At the AM05 level, TiPd₂In intermetallic in P4/mmm shows a density of states N(E) averaged over approximately EF ± 0.2 eV of 0.611 states/eV per atom and a mean Fermi velocity ⟨vF⟩ of 3.367 10⁵ m/s.
According to rSCAN, NiAl₃ intermetallic in P6₃/mmc has a density of states N(E) averaged over approximately EF ± 0.2 eV of 0.450 states/eV per atom.
According to DFT (PBEsol), AgNi₂VS₄ (silver nickel vanadium sulfide) in P4̄2m has a density of states N(E) averaged over approximately EF ± 0.2 eV of 0.806 states/eV per atom, an electron spin polarization in an energy window around EF of -45.44 % and a highest spin magnetic moment among all atomic sites of 0.495 μ_B.
At the hybrid DFT (HSE06) level, SrCaPt₂Al₆ intermetallic in Amm2 shows a density of states N(E) averaged over approximately EF ± 0.2 eV of 0.348 states/eV per atom.
At the hybrid DFT (HSE06) level, Y₂SiSe in R3̄m shows a density of states N(E) averaged over approximately EF ± 0.2 eV of 0.133 states/eV per atom, a G_VRH of 45.91 GPa, a Hill-averaged Young's modulus of 112.6 GPa, a stiffness matrix element C11 of 123.2 GPa, a stiffness matrix element C12 of 37.40 GPa and a stiffness matrix element C13 of 43.67 GPa.
At the DFT (LDA) level, FeRh₃Al₂ intermetallic in P4/mmm shows a density of states N(E) averaged over approximately EF ± 0.2 eV of 0.503 states/eV per atom, an electron spin polarization in an energy window around EF of -63.41 %, a highest spin magnetic moment among all atomic sites of 2.958 μ_B, a magnetocrystalline anisotropy energy (positive for an easy axis) of -0.005 meV/atom, a MAE density (easy axis if positive) of -0.060 MJ/m³ and an atomic orbital magnetic moment (most magnetic element) of 0.070 μ_B.
According to hybrid DFT (HSE06), LaRuCrSi₂ (lanthanum ruthenium chromium silicide) in I4̄m2 has a density of states N(E) averaged over approximately EF ± 0.2 eV of 0.364 states/eV per atom, an electron spin polarization in an energy window around EF of -5.96 % and a highest spin magnetic moment among all atomic sites of 3.135 μ_B.
According to DFT (r2SCAN), HfZr2Cu in P4/mmm has a density of states N(E) averaged over approximately EF ± 0.2 eV of 0.739 states/eV per atom, a G_VRH of 48.29 GPa, a Hill-averaged Young's modulus of 126.5 GPa, a stiffness matrix element C11 of 182.6 GPa, a stiffness matrix element C12 of 57.52 GPa and a stiffness matrix element C13 of 91.96 GPa.
At the DFT (PBEsol) level, CaScAl₆ intermetallic in P4/mmm (+3% biaxial strain in the (001) plane) shows a density of states N(E) averaged over approximately EF ± 0.2 eV of 0.368 states/eV per atom, a ΔE vs. the undeformed cell of 16.51 meV/atom and an avg. in-plane stress (+ = tension) of 4.576 GPa.
According to hybrid DFT (HSE06), TaMoIrRh intermetallic in Pmmm has a density of states N(E) averaged over approximately EF ± 0.2 eV of 0.615 states/eV per atom, a G_VRH of 134.9 GPa, a Hill-averaged Young's modulus of 352.4 GPa, a νH of 0.306, a vL (polycrystal) of 5.520 km/s and a polycrystalline shear wave velocity of 2.916 km/s.
At the OFR2 level, AgPtAu6 in I4/mmm (+1.5% biaxial strain in the (110) plane) (remark: doubtful) shows a density of states N(E) averaged over approximately EF ± 0.2 eV of 0.308 states/eV per atom.
At the DFT (r2SCAN) level, YRu intermetallic in R3̄m shows a density of states N(E) averaged over approximately EF ± 0.2 eV of 0.708 states/eV per atom, a mean Fermi velocity ⟨vF⟩ of 5.489 10⁵ m/s, a G_VRH of 25.27 GPa, a Hill-averaged Young's modulus of 69.96 GPa, an energy relative to the CsCl-type phase of 369.1 meV/atom and a νH of 0.384.
At the DFT (r2SCAN) level, Hf₂PdAs₄ (hafnium palladium arsenide) in P4̄m2 (+2.25% shear strain between [110] and [001]) shows a density of states N(E) averaged over approximately EF ± 0.2 eV of 0.341 states/eV per atom, a ΔE vs. the undeformed cell of 1.742 meV/atom and a shear stress τ of 1.336 GPa.
According to DFT (PBEsol), CaMg₂Ir intermetallic in Cmcm (-0.5% biaxial strain in the (001) plane) has a density of states N(E) averaged over approximately EF ± 0.2 eV of 0.404 states/eV per atom, a ΔE vs. the undeformed cell of 0.348 meV/atom and an avg. in-plane stress (+ = tension) of -0.487 GPa.
At the v2-sregTM level, Co₃Pd intermetallic in P6₃/mmc (no spin) shows a density of states N(E) averaged over approximately EF ± 0.2 eV of 3.174 states/eV per atom.
At the LDA+U+SOC level, ScPtSi (scandium platinum silicide) in I4₁md (on the lattice of GdPtSi) shows a density of states N(E) averaged over approximately EF ± 0.2 eV of 0.698 states/eV per atom.